First-principles data

* m-zirconia, complex formed by a Mg dopant on a Zr site and H at an interstitial site (Mg$_\text{Zr}$–H$_\text{i}$), charge 0, spin 1/2, about C1 symmetry, nucleus: O with 1 H at 1.74 Å, 2 Zr at 2.07 to 2.12 Å and 1 Mg at 2.11 Å, 2.7 Å from the atom with the most spin: r²SCAN on HSE06 geometries (remark: this charge is never the stable one; in a test radical the isotropic part was over 25% off the all-electron value) ¹⁷O hyperfine coupling (A$_{xx}$ + A$_{yy}$ + A$_{zz}$)/3 -9.60 MHz, electron–nuclear dipolar coupling constant T for ¹⁷O (A∥ = A$_{iso}$ + 2T) -7.08 MHz
* regular Si-O bond near the interface of SiO$_{2}$ on Si(001), 0.7 Å into the amorphous SiO2 from interface 1, total charge 0, reaction: among the atoms of Si-O + HF, a step that breaks F-H and forms Si-F and O-H: r²SCAN (remark: one path at one site in one model; a more direct path may be much lower; not checked against measurements) ΔE$_{TS}$ vs. neutral site + HF(g) 0.89 eV
* Ge(111), with one H on each top Ge atom, etch step (*Ge)GeBr3 → *GeBr + GeBr2(g) (GeBr2 leaving), 1.25 nm² cell: rev-vdW-DF2//r²SCAN+rVV10 (remark: r2SCAN+rVV10 missed its lab check on desorption) reaction energy E$_{rxn}$ with the separated products as the final state 0.82 eV
* zinc-blende GaAs (space group F-43m), As on Ga's site next to a vacancy of Ga, charge 0, spin 1/2, about C1 symmetry, nucleus: As with 4 Ga at 2.46 to 2.48 Å, 4.06 Å from the atom with the most spin: HSE06 (remark: probably depends on the cell's size; the isotropic part lacks core polarization; in a test radical the isotropic part was over 25% off the all-electron value) A$_{iso}$(⁷⁵As) 16.4 MHz, b(⁷⁵As) (anisotropic hf term, A∥ = a + 2b) 17.8 MHz
* amorphous Al$_{2}$O$_{3}$ surface at a coverage of 7.2 OH per nm², C atom (bonded to 3 H and C; one of 9 alike) of intact adsorbed Ta(NtBu)(NEt2)3, θ = 0.45 nm⁻²: r²SCAN ΔSCF on r²SCAN+rVV10 geometries (remark: not checked against measurements; one small patch, and a learned potential made the glass; the surface is metastable, as it has a lower form; at best metastable, as a reacted form is lower) core-level C 1s binding-energy shift (relative to C bonded to 3 H and C in gaseous Ta(NtBu)(NEt2)3, a mean over 9 such atoms) -0.46 eV, initial-state part of the C 1s shift (relative to C bonded to 3 H and C in gaseous Ta(NtBu)(NEt2)3, a mean over 9 such atoms) 0.02 eV, final-state (screening) part of the C 1s shift (relative to C bonded to 3 H and C in gaseous Ta(NtBu)(NEt2)3, a mean over 9 such atoms) -0.48 eV
* carbon (C) (space group Fd$\bar{3}$m, #227), complex formed by a B substitutional and an O substitutional (BC–OC), charge -2, spin 1/2, about C1 symmetry, nucleus: O with 1 C at 1.34 Å and 1 B at 1.44 Å, part of the defect, 1.99 Å from the atom with the most spin: PBEsol on HSE06 geometries ¹⁷O hyperfine coupling (A$_{xx}$ + A$_{yy}$ + A$_{zz}$)/3 -44.5 MHz, electron–nuclear dipolar coupling constant T for ¹⁷O (A∥ = A$_{iso}$ + 2T) -17.7 MHz, ¹⁷O quadrupolar coupling constant C$_{Q}$ -9.65 MHz, Voronoi atomic spin population ρ 0.114 electrons
* diffusive transport of nitrogen along the Σ3[1$\bar{1}$0](111) symmetric tilt GB in tungsten (bcc): RPBE (remark: the same calculation in r2SCAN missed its lab check) activation energy for diffusion along [1$\bar{1}$0] (including any defect formation energy) 2.19 eV, activation energy for diffusion along [11$\bar{2}$] (including any defect formation energy) 2.19 eV, change in diffusion activation energy from bulk to boundary (direction of lowest activation energy) 1.51 eV, Q$_{gb}$,min − Q$_{bulk}$ + E$_{seg}$ -1.45 eV
* the reaction C2* → 2 C* on Mo/Si-terminated tetragonal MoSi2(110): harmonic transition-state theory on RPBE//rev-vdW-DF2 (remark: a much lower path may exist) log10 of the forward rate constant in s⁻¹ at 200 °C -10.5, log10 of the forward rate constant in s⁻¹ at 300 °C -6.3, log10 of the forward rate constant in s⁻¹ at 400 °C -3.4, log10(k$_{rev}$/s⁻¹) at 300 °C, per site at unit coverages -8.0
* gaseous PH2Cl, name: chlorophosphine: binary-encounter-Bethe (BEB) theory on Hartree-Fock orbitals with an ωB97M-V threshold (remark: this method missed its lab check) peak total electron-impact ionisation cross-section 7.41 Å²
* hydroxylated α-cristobalite SiO$_{2}$(101) (single silanols, 4.9 OH/nm²), C atom (in a molecule with no bond to the surface; bonded to H, 2 C and Ru; one of 5 alike) of intact adsorbed RuCpEt(CO)2, θ = 0.61 nm⁻²: r²SCAN ΔSCF on r²SCAN+rVV10 geometries (remark: not checked against measurements) core-level C 1s binding-energy shift (relative to C bonded to H, 2 C and Ru in gaseous RuCpEt(CO)2) -0.02 eV, initial-state part of the C 1s shift (relative to C bonded to H, 2 C and Ru in gaseous RuCpEt(CO)2) 0.55 eV, final-state (screening) part of the C 1s shift (relative to C bonded to H, 2 C and Ru in gaseous RuCpEt(CO)2) -0.57 eV
* amorphous InGaZnO4 (cooled at 3 K/ps), H atom (neighbours Zn at 1.56 Å (which has 3 O); nearest O at 2.57 and 2.69 Å) at an O vacancy holding one H (charge -1; as H on metal; the missing O was bonded to 1 In, 1 Ga and 1 Zn; nearest metals Ga at 1.6 Å, In at 1.9 Å, Zn at 1.9 Å, Ga at 3.2 Å and In at 3.5 Å): HSE06 on r²SCAN geometries (remark: such values missed their lab check, which had only other elements; a learned potential made the glass; metals trap two of the electrons, and in HSE06 such forms are almost never as stable as charge +1; includes a lasting rearrangement of the glass) ²H NMR quadrupolar coupling parameter C_Q 0.062 MHz, EFG asymmetry parameter η 0.09
* clean Ru(10$\bar{1}$0) surface after uptake of 8.7 S atoms/nm², reaction 1/2 S2(g) → S(surface), A = 0.92 nm² per surface cell: rev-vdW-DF2//r²SCAN+rVV10 (remark: r2SCAN+rVV10 missed its lab check; r2SCAN+rVV10's magnetism here may be an artefact) mean energy change of the reaction on going from zero to this coverage -3.32 eV, average reaction energy from 6.5 per nm² to this coverage -3.09 eV
* alpha-quartz germanium dioxide (space group P3$_{1}$21, #152), Mn dopant on a Ge site (MnGe): r²SCAN Bader charge on Mn for defect charge state q = +2 2.10 e, Bader charge on Mn for defect charge state q = +1 2.06 e, Bader charge on Mn for defect charge state q = 0 1.97 e, Bader charge on Mn for defect charge state q = -1 1.81 e
* amorphous In-Ga-Zn-O (In:Ga:Zn = 3:2:1), O atom (neighbours Ga at 2.07 Å (which has 5 O), In at 2.13 Å (6 O), In at 2.16 Å (6 O), In at 2.27 Å (6 O)), no defects, quench #7, broadening = 1 eV, energy calibrated to expt. ZnO peak: LAK with a full core hole on r²SCAN geometries (remark: not checked against measurements; a learned potential made the glass) O K-edge XAS peak cross-section (1st of 2 peaks) 0.98 Mb, peak absorption cross section at the oxygen K edge (2nd peak out of 2) 0.82 Mb
* breaking of the Si-N bond by OH⁻(aq) in SiN_x modeled as the cluster SiF$_{3}$-N(SiH$_{3}$)$_{2}$, with 6 extra explicit water molecules and 1 M etchant, via an associative route: ωB97M-V/C-PCM//B3LYP-D4 (remark: this method missed its lab check; ωB97M-V's Si-N barriers are far below those from measured etch rates) Gibbs free energy of activation ΔG‡ at 25 °C for the greatest climb from the reactants or any previously reached minimum 85.8 kJ mol⁻¹, log10(k$_{Eyring}$/s⁻¹) per bond at 25 °C with 1 mol/L etchant -2.2
* missing O atom near the interface of SiO$_{2}$ on a relaxed Si$_{0.25}$Ge$_{0.75}$(001) substrate, 0.0 Å deep in the a-SiO$_{2}$ layer measured from interface 1, bonded to 2 Si: HSE06 (remark: one site in one model; this method missed its lab check) Fermi-contact term A$_{iso}$ for Si-29, atom of highest spin density, q = -1 -731.5 MHz
* a bilayer of α-In2Se3-type In2S3 (fourfold side down) on α-In2Se3-type In2S3 (fourfold side up) sliding from AcBbA BcCaB to AcBbA CaAbC stacking, at -4% biaxial strain, sites lettered from the bottom, anions in capitals: rev-vdW-DF2 (remark: not checked against measurements; a layer's own planes slip at some shifts, so it may keep its form only by symmetry) shear domain wall energy (Frenkel-Kontorova model) 0.606 eV/nm, tensile-type domain boundary energy (Frenkel-Kontorova) 1.153 eV/nm, tensile soliton width (Frenkel-Kontorova model) 7.47 nm
* In-Ga-O in the amorphous phase (In:Ga at. ratio 1:2), O atom (bonded to 1 In and 3 Ga; 2.72 Å from the defect) at an O vacancy holding two H (charge +2; as one H on metal and a hydroxyl; the missing O was bonded to 3 Ga; nearest metals Ga at 1.8 Å, Ga at 2.3 Å, Ga at 2.7 Å, Ga at 3.0 Å and Ga at 3.0 Å): HSE06 on r²SCAN geometries (remark: such values missed their lab check; a learned potential made the glass) ¹⁷O NMR quadrupolar coupling parameter C_Q 3.66 MHz
* Cu (space group Fm-3m), Ni-B pair (Ni on Cu's site and interstitial B), 108-site supercell: RPBE on rescaled r²SCAN geometries (remark: not checked against measurements; the lone B has another site of nearly the same energy) E$_{b}$ of the most stable configuration found (E$_{b}$ > 0 for attraction) 0.441 eV
* SiH3(NiPr2) adsorbed on GaN(0001), with NH2 on three in four of the top Ga atoms and NH3 on the rest, coverage 0.95 per nm², intact: r²SCAN+rVV10 (remark: the slab has an unscreened polarization field) E$_{def}$(surface) 0.00 eV, adsorbate deformation energy 0.01 eV, interaction energy of the deformed adsorbate and surface -0.56 eV, change in nonlocal dispersion energy on adsorption -0.40 eV
* monoclinic HfO2 (space group P21/c), Ag on Hf's site, charge 0, spin 1/2, about C1 symmetry, nucleus: Ag with 4 O at 1.94 to 2.01 Å, part of the defect, 3.0 Å from the atom with the most spin: r²SCAN on HSE06 geometries Voronoi atomic spin population ρ 0.006 electrons
* Sb single atom on defective free-standing 1H-MoTe$_{2}$ monolayer with one missing Mo atom: HSE06+rVV10 on r²SCAN+rVV10 geometries (remark: the same calculation in r2SCAN+rVV10 missed its lab check) binding strength at the deepest site, measured from the isolated atom (positive if bound) 3.86 eV, E$_{TS}$ − E$_{free}$ atom for penetration through the sheet -1.59 eV, energy of the most strongly bound site measured from the adatom state on the pristine sheet -3.37 eV, energy relative to an adatom on the pristine sheet at the transition state for passing through -1.09 eV
* amorphous In-Ga oxide (In:Ga = 1:5), hydroxyl's O at interstitial H (charge +1): r²SCAN with half a core hole (remark: such values missed their lab check; a learned potential made the glass; some sites include a lasting rearrangement of the glass) O K-edge absorption centroid shift relative to the same atom without the defect, averaged over the 9 sites coordinated by 1 In and 1 Ga 1.30 eV, O K-edge absorption centroid shift relative to the same atom without the defect, averaged over the 4 sites coordinated by 1 In and 2 Ga 1.18 eV
* unsupported 6-cation-layer (001) slab cleaved from ferroelectric o-Hf$_{0.5}$Zr$_{0.5}$O$_{2}$ (Pca21), polarization parallel to c, Hf and Zr on alternate planes, 1×2 cell, 2 × (OH⁻ added at the polarization's positive face, H⁺ added at its negative face), 1 Ca substituting Hf and 1 O vacancy per 53 Å² cell, dopants in the middle layers of the film: r²SCAN on r²SCAN+rVV10 geometries (remark: not checked against measurements; includes a rearrangement of a face; sensitive to the arrangement of H; its sign can depend on which middle layer the dopants took) change in vacuum-level discontinuity on dopant incorporation (surface with positive polarization charge minus surface with negative polarization charge) -0.40 eV
* reaction Cu(P(CH3)3)(acac)(g) + 2.806 Al(CH3)3(g) → CuAl2(s) + 0.8056 Al(acac)(CH3)2(g) + P(CH3)3(g) + 0.4861 CH2CCHCCH(g) + 7/18 CO(g) + 119/24 CH4(g), acac: acetylacetonate: ωB97M(2) with measured sublimation enthalpies and rev-vdW-DF2's formation energy of the solid (remark: the same calculation in ωB97M-V missed its lab check) ΔH(298 K) of reaction -1.91 eV
* pseudomorphic Si0.5Ge0.5 on Si(001), Ge atom (bonded to 2 Si at 2.39 to 2.62 Å and 2 Ge at 2.45 to 2.51 Å; 3.5 Å from the defect's centre; 2.4 Å into the Si0.5Ge0.5 from the interface) at a Ge vacancy (charge -2; 4.9 Å into the Si0.5Ge0.5 from the interface) in a stack: HSE06 ΔSCF (remark: atoms' shifts narrowly missed their lab check; one small model of the interface) Ge 2p core-level shift (CLS) from the mean binding energy inside the Si$_{0.5}$Ge$_{0.5}$ in the absence of the defect -0.84 eV
* Ta-doped In$_{2}$O$_{3}$ (Ia-3, 4.8×10²⁰ cm⁻³, 1.56% of In sites substituted), neutral dopant in a periodic supercell, site coordinated by 6 O, undoped r2SCAN lattice parameters, site symmetry 2, without SOC: TASK on r²SCAN geometries (remark: not checked against measurements; another form is close in energy, and other methods may prefer it) shift of the lowest VBM sublevel (doped − undoped) -0.213 eV, spectral weight of the lowest sublevel of the split valence band edge 19 %, shift of the second-lowest VBM sublevel (doped − undoped) -0.002 eV, spectral weight of the second-lowest sublevel of the split valence band edge 76 %
* H-passivated Si(100)-2×1 surface made up of H–Si–Si–H dimers, band of the Si-H stretch of SiH bonded to three Si (6 modes per cell) at the reacting site before the step Si-H* + Ru(EtCp)(dmpd) → Si-Ru(EtCp)* + Hdmpd (dmpd = 2,4-dimethylpentadienyl), A$_{cell}$ = 1.2 nm²: r²SCAN+rVV10 ⟨d⟩ of the stretching bonds 1.493 Å, longitudinal Cartesian force constant between the bonded atoms 16.1 eV/Å²
* β-gallium oxide, Cd dopant on a Ga site (CdGa), energetically preferred configuration in each charge state: HSE06 (remark: not checked against measurements) defect relaxation volume in charge state +1 at E$_{F}$ = E$_{VBM}$ 8.5 Å^3, defect relaxation volume in charge state +1 at E$_{F}$ = E$_{CBM}$ 15.9 Å^3
* reaction Si3H8* → SiH3SiH2* + SiH3* on Si-terminated PtSi(011) (axes b < a < c) precovered with 3.8 CH3 per nm², lateral cell area: 1.58 nm²: RPBE//rev-vdW-DF2 (remark: the reactant is unbound in this method, so this means little) activation energy from the adsorbed reactant 0.93 eV
* β-Si3N4(0001) with 6.0 NH2 and 6.0 NH per nm², reaction Si-N-H* + TaCl5 → Si-N-TaCl4* + HCl (next cycle's ligand exchange; following N-H* + SiCl4 → N-SiCl3* + HCl and then N-SiCl3* + NH3 → N-SiCl2(NH2)* + HCl and then N-SiCl2(NH2)* + NH3 → N-SiCl(NH2)2* + HCl and then N-SiCl(NH2)2* + NH3 → N-Si(NH2)3* + HCl; the grafted Si is bonded to one NH of the surface), 1.50 nm² cell: HSE06-D3(BJ)//r²SCAN+rVV10 with a ωB97M-V cluster correction (remark: r2SCAN+rVV10 missed its lab check on barriers; a higher saddle may lie on the way) transition-state energy above the adsorbed reactants 1.08 eV, relative energy of the TS (separated reactants = 0) -0.88 eV, reverse activation energy from an intermediate 0.36 eV, effective activation barrier E$_{eff}$ (maximum height of any state above any preceding state, desorption included) 1.08 eV
* Al at one N site 2.1 Å deep in the TiN(100) slab: BEEF-vdW on rescaled rev-vdW-DF2 geometries (remark: the same calculation in rev-vdW-DF2 missed its lab check on pure metals; metastable, as a structure with a displaced host atom lies over 1 eV lower; reference state: run without spin, though it may be magnetic) segregation energy E$_{seg}$ with respect to the same type of site at a depth of 4.3 Å (negative if this site is favoured) -0.44 eV